According to r2SCAN meta-GGA, KSrRuO₄ (P4/nmm) has a calculated Eg^dir of 0.67 eV.
At the HSEsol level, Pb3Se2Br2 (C2/m) shows a V/N of 34 Å³/atom.